Computed values

Within r²SCAN, the Cu-Au-Ga compound Cu2Au7Ga2 (#12) is found to have a 400–700 nm absorption cross section per volume of a sphere in water in the small-particle limit of 22 μm²/μm³ and a 700–1350 nm absorption cross section per volume of a sphere in water in the small-particle limit of 2.3 μm²/μm³.
Within r²SCAN, the Fe-Pd-Pt compound FePd2Pt2 (#139) is found to have a 400–700 nm absorption cross section per volume of a sphere in water in the small-particle limit of 13 μm²/μm³ and a 700–1350 nm absorption cross section per volume of a sphere in water in the small-particle limit of 2.8 μm²/μm³.
Within r²SCAN, SrLa2Co (R-3m) is found to have a 400–700 nm absorption cross section per volume of a sphere in water in the small-particle limit of 21 μm²/μm³ and a 700–1350 nm absorption cross section per volume of a sphere in water in the small-particle limit of 6.2 μm²/μm³.
the Mg-Zn-Ga compound Mg6ZnGa (#38) was studied in r²SCAN, where its 400–700 nm absorption cross section per volume of a sphere in water in the small-particle limit equals 5.0 μm²/μm³ and its 700–1350 nm absorption cross section per volume of a sphere in water in the small-particle limit equals 1.5 μm²/μm³.